NaGaCr2O8 (C2/m, No. 12) (at a temperature of 300 K) was studied in DFT-r2SCAN, where its phonon thermal conductivity (κph) equals 2.5 W m⁻¹ K⁻¹, its lattice thermal conductivity κ_pure of isotopically pure material equals 2.5 W m⁻¹ K⁻¹, its κL at 100 nm grain size equals 2.1 W m⁻¹ K⁻¹, its lattice thermal diffusivity equals 1.1 mm²/s, its constant-volume volumetric heat capacity ρc_v equals 2.29 MJ/(m³ K) and its anharmonic linewidth/frequency (heat-capacity-weighted, %) equals 4.0.